Calculated properties

formula & symmetry & case & lab value & theory & remark & result \\
\hline
cubic VF$_3$ (vanadium trifluoride) & Pm$\bar{3}$m & - & VF3 (R-3c): density 3.363 g/cm³ (292 K) & DFT (r2SCAN) & - & lattice constant a 3.846 Å; density 3.152 g/cm³; mean distance to the nearest neighbour 1.923 Å; mean distance from V to its 6 nearest neighbours 1.923 Å \\
beta-bismuth tetratitanate & - & - & Bi2Ti4O11 (C2/c): density 6.1 g/cm³ (single crystal, pycnometric) & hybrid DFT (HSE06) & - & lattice constant a 14.71 Å; lattice constant b 3.760 Å; lattice constant c 10.15 Å; density 6.328 g/cm³; mean distance to the nearest neighbour 1.933 Å; β of the conventional cell 132.8 ° \\
Ba2LaRuO6 & P-1 & - & - & DFT (r2SCAN) & not the ground state & lattice constant a 6.024 Å; lattice constant b 6.026 Å; lattice constant c 6.058 Å; density 6.464 g/cm³; mean distance to the nearest neighbour 2.159 Å \\
tetragonal C1 Si5 Y8 & I$\bar{4}$ & (001) plane strained biaxially by -1.2% & - & DFT (r2SCAN) & - & lattice constant a 8.480 Å; lattice constant c 8.902 Å; density 4.481 g/cm³; mean distance to the nearest neighbour 2.711 Å; shortest distance from Y to its first shell of neighbours 2.537 Å; longest distance from Y to its first shell of neighbours 3.615 Å \\
tetragonal ScAgF$_4$ (scandium silver fluoride) & P4/mmm & - & - & DFT (r2SCAN) & - & lattice constant a 3.584 Å; lattice constant c 5.901 Å; density 5.013 g/cm³; mean distance to the nearest neighbour 2.211 Å \\
monoclinic Pb1 Se1 Sn1 Te1 & P2$_1$/m & - & - & DFT (r2SCAN) & - & lattice constant a 7.677 Å; lattice constant b 4.438 Å; lattice constant c 7.706 Å; density 7.145 g/cm³; mean distance to the nearest neighbour 3.055 Å; β of the conventional cell 109.5 ° \\
CdGeAsSb & Cc & +2% biaxial strain in the (100) plane & - & DFT (PBEsol) & - & lattice constant a 8.683 Å; lattice constant b 8.877 Å; lattice constant c 7.389 Å; density 5.545 g/cm³; mean distance to the nearest neighbour 2.567 Å; shortest distance from Ge to its first shell of neighbours 2.490 Å \\
Sc2PbTiO6 & R3 & - & - & DFT (r2SCAN) & - & lattice constant a 5.437 Å; lattice constant c 14.58 Å; density 5.885 g/cm³; mean distance to the nearest neighbour 2.039 Å \\